With optB88-vdW//rev-vdW-DF2, we obtain for the decomposition of surface-bound BCl$_2$ to surface-bound BCl and chlorine adatom on Cu(111) (remark: the same calculation in rev-vdW-DF2 missed its lab check) a forward barrier E$_a$,fwd, referenced to the adsorbed reactant of 0.26 eV.
With optB88-vdW//rev-vdW-DF2, we obtain for the SiF$_2$(CH$_3$)$_2$* fragmentation step giving SiF$_2$CH$_3$* + CH$_3$* on an Mo(110) slab (remark: the same calculation in rev-vdW-DF2 missed its lab check; DFT didn't follow the whole path) a forward barrier E$_a$,fwd, referenced to the adsorbed reactant of 0.73 eV and a transition-state level on the energy profile, with the gas-phase reactant as zero of 0.18 eV.
Calculations on the reaction Rh(cyclo[CCH2CH2CHCHCH2CH2CH])(EtCp)* → Rh(EtCp)* + cyclo[CCH2CH2CHCHCH2CH2CH]* on Rh(211) with r²SCAN+rVV10//rev-vdW-DF2 (remark: the same calculation in rev-vdW-DF2 missed its lab check; the saddle is mainly another motion than the bond's breaking; the slab's lower magnetic state isn't used) yield a forward barrier E$_a$,fwd, referenced to the adsorbed reactant of 0.33 eV.
With optB88-vdW//rev-vdW-DF2, we obtain for the reaction CH3NC(CH3)NCH2* → CH3CNCH3* + CH2N* on Al-terminated θ-CuAl2(001) (remark: the same calculation in rev-vdW-DF2 missed its lab check) a forward barrier E$_a$,fwd, referenced to the adsorbed reactant of 0.87 eV and a transition-state level on the energy profile, with the gas-phase reactant as zero of -2.68 eV.
With optB88-vdW//rev-vdW-DF2, we obtain for the reaction CoI* → Co* + I* on Co/Si-terminated CoSi(100) (remark: the same calculation in rev-vdW-DF2 missed its lab check) a forward barrier E$_a$,fwd, referenced to the adsorbed reactant of 0.80 eV.
Calculations on the reaction SiH2F2* → SiH2F* + F* on Ni-terminated δ-Ni2Si(100) (axes b < a < c) with r²SCAN+rVV10//rev-vdW-DF2 (remark: the same calculation in rev-vdW-DF2 missed its lab check; it probably has a faster way to split) yield a forward barrier E$_a$,fwd, referenced to the adsorbed reactant of 1.01 eV and a transition-state level on the energy profile, with the gas-phase reactant as zero of -1.11 eV.
With rev-vdW-DF2, we obtain for the decomposition of surface-bound CH$_2$CHCHCH$_2$O to surface-bound CH$_2$CHCHCH$_2$ and oxygen adatom on Ru(10-11) (remark: this method missed its lab check) a forward barrier E$_a$,fwd, referenced to the adsorbed reactant of 0.74 eV.
With rev-vdW-DF2, we obtain for the reaction CHCHCCHC* → CHCCHC* + CH* on Ni(111) (remark: this method missed its lab check; the barrier may be too low, as DFT didn't follow the whole path) a forward barrier E$_a$,fwd, referenced to the adsorbed reactant of 1.20 eV.